Calculated properties

LiCuTe [F-43m] by r²SCAN -> density 5.48 g/cm³, energy above competing phases 77 meV/atom, cohesive energy 3.14 eV/atom
CaHfO3 [R-3] by PBE -> density 6.41 g/cm³, energy above competing phases 15 meV/atom, cohesive energy 6.86 eV/atom